Computed values

| formula | space group | case | method | remark | result |
|---|---|---|---|---|---|
| the reaction Co(tmeda)Cl2* → Co(tmeda)Cl* + Cl* on Co/Si-terminated CoSi(100) precovered with 2.6 N(CH3)2 per nm² | - | 1.56 nm² cell, tmeda: tetramethylethylenediamine | r2SCAN+rVV10//rev-vdW-DF2 | the same calculation in rev-vdW-DF2 missed its lab check on clean surfaces' barriers; the energy of spin polarization is rev-vdW-DF2's; an adsorbed state may be short-lived; no saddle was found on the path; the slab's lower magnetic state isn't used | top of the proposed energy profile, referenced to the adsorbed reactant 0.37 eV |
| Ga3AlP4 | #215 | cobalt on the gallium site, ordered alloy | DD-RSH-CAM | less sure for a partly filled d or f shell; this method missed its lab check | (−/0) acceptor level above the valence band 0.23 eV; (−/0) acceptor level below the conduction band 2.15 eV |
| In-Ga-Zn oxide (amorphous, 1:4:1 metal atomic ratio) | - | H atom (neighbours Ga at 1.58 Å (which has 3 O), Ga at 1.93 Å (4 O); nearest O at 2.52 and 2.67 Å) at an O vacancy holding one H (charge -1; as H on metal; the missing O was bonded to 1 In and 2 Ga; nearest metals Ga at 1.8 Å, Ga at 2.0 Å, In at 2.5 Å, Zn at 3.3 Å and Ga at 3.4 Å) | LAK on r2SCAN geometries | such values missed their lab check, which had only other elements; a learned potential made the glass; it may ionize in a larger cell; metals trap two of the electrons, and in HSE06 such forms are almost never as stable as charge +1 | ²H C_Q 0.094 MHz; asymmetry parameter η of the electric field gradient tensor 0.09 |
| α-cristobalite SiO2(101) surface with 4.9 single silanol groups per nm² | - | band of the O-H stretch of OH bonded to Si (one mode per cell) at the reacting site after the step Ge-O-H* + HfCl4 → Ge-O-HfCl3* + HCl (earlier: GeCl4 binds at O-H and loses Cl as HCl, then H2O replaces the grafted group's Cl with OH, releasing HCl (three times)), in-plane cell area of 1.6 nm² | rev-vdW-DF2 | such values missed their lab check in r2SCAN+rVV10; the product may have lower forms | harmonic wavenumber 3681 cm^-1 |
| RuAl | #221 | F at a vacancy of Ru near Ru on Al's site | RPBE + defect scattering theory | not checked against measurements; it's magnetic in only some functionals | dilute-limit defect resistivity per at.% 14.9 μΩ cm per at.% |
| zinc-blende GaSb | F-43m | interstitial Cu, charge +1, no free-carrier scattering, 1e20 defects/cm³ | r2SCAN + T-matrix and Boltzmann transport | this method missed its lab check on dopants that give free carriers; the defect's scattering is probably a little low | average rate of phonon scattering by defects at 0.5 THz 0.032 ns⁻¹; average rate of phonon scattering by defects at 1 THz 1.1 ns⁻¹; average rate of phonon scattering by defects at 1.5 THz 30 ns⁻¹; average rate of phonon scattering by defects at 2 THz 37 ns⁻¹; average rate of phonon scattering by defects at 3 THz 70 ns⁻¹ |
| gas-phase ion-pair formation e⁻ + Te(NEtMe)2 → Te(NEtMe)⁻ + NEtMe⁺ (rearranged) + e⁻ | - | - | ωB97M-V//ωB97X-D3(BJ) | not checked against measurements | thermochemical reaction threshold ΔE(0 K) 5.25 eV |
| hydroxylated (001) surface of anatase TiO2 with 4.7 terminal OH groups per nm² | - | C atom (in C6H16N2Ti; bonded to 3 H and N; 2.3 Å above the adsorbate-free surface's top heavy atom) of the adsorbed product of the step O-H* + O-Ti(NEtMe)3* → (O)2Ti(NEtMe)2* + HNEtMe (earlier: Ti(NEtMe)4 binds at O-H and loses NEtMe as HNEtMe), surface coverage 0.78 nm⁻² | PBEsol ΔSCF on r2SCAN+rVV10 geometries | its lab check passed, but had no case like this; the real surface's full reconstruction is left out; the product may have lower forms | C 1s BE (vs. E_vac of the adsorbate-free surface, one-point calibration to experiment) 290.99 eV |
| monolayer SnS2 supported by a polar CuGaP2Se6 monolayer | - | √3×√3 on 1×1, 30° rotation, polar layer bearing the strain, dipole-toward-SnS2 state minus dipole-away-from-SnS2 state | HSE06 on r2SCAN+rVV10 geometries | not checked against measurements | shift in VB offset, SnS2 VB top minus polar-layer VB top -0.279 eV; CBO change (SnS2 minus polar layer) -0.244 eV; variation of the average electric potential at the SnS2 atomic positions, measured from the corresponding polar-layer average 0.305 V |
| gas-phase proton-transfer reaction TaH2(CH3O)3 + H2 → TaH3(CH3O)2 + CH3OH | - | - | transition-state theory with Eckart tunneling on ωB97M-V//ωB97X-D3(BJ) | this method missed its lab check on rates | common logarithm of the high-pressure limiting rate coefficient in cm³ molecule⁻¹ s⁻¹ at 100 °C -28.4; common logarithm of the high-pressure limiting rate coefficient in cm³ molecule⁻¹ s⁻¹ at 200 °C -25.0; common logarithm of the high-pressure limiting rate coefficient in cm³ molecule⁻¹ s⁻¹ at 300 °C -22.8; common logarithm of the high-pressure limiting rate coefficient in cm³ molecule⁻¹ s⁻¹ at 400 °C -21.2 |
| ZrSiO4 | I41/amd | vacancy of Zr, charge -1, spin 1/2, about C1 symmetry, nucleus: Zr with 8 O at 2.11 to 2.29 Å, 4.22 Å from the atom with the most spin | PBEsol on HSE06 geometries | this charge is never the stable one; the state is in doubt; the isotropic part is numerically unsure by about 3 MHz; the isotropic part lacks core polarization | a_iso(⁹¹Zr) 0.87 MHz |
| reaction MoF6(a) + Si(a) → MoF5(a) + SiF(a) on Mo/Si-terminated (110) tetragonal MoSi2 | - | - | RPBE//rev-vdW-DF2 | this method puts whole depositions too far uphill | ΔE of reaction with adsorbates at infinite separation -1.56 eV |